Computed values

| Crystal | Space group | System | Functional | Remark | Result |
|---|---|---|---|---|---|
| 4H-SiC | P63mc | interstitial Co, 4H polytype, charge +1, spin 1, about C3v symmetry, nucleus: C with 4 Si at 1.88 to 1.90 Å, 5.01 Å from the atom with the most spin, mean of 6 alike | HSE06 | - | A_iso(¹³C) 1.41 MHz; dipolar part of the ¹³C hyperfine interaction, (A∥ − A_iso)/2 0.20 MHz; integrated spin magnetization in the atom's Voronoi volume 0.002 electrons; p contribution to the site's PAW-sphere spin magnetisation 0.001 electrons |
| cubic diamond (carbon) | - | H_i, charge 0, spin 1/2, about D3d symmetry, nucleus: C with 1 H at 1.13 Å and 3 C at 1.48 to 1.49 Å, with the most spin, mean of 2 alike | r²SCAN on HSE06 geometries | in a test radical the isotropic part was over 25% off the all-electron value | A_iso(¹³C) 146 MHz; dipolar part of the ¹³C hyperfine interaction, (A∥ − A_iso)/2 53.0 MHz |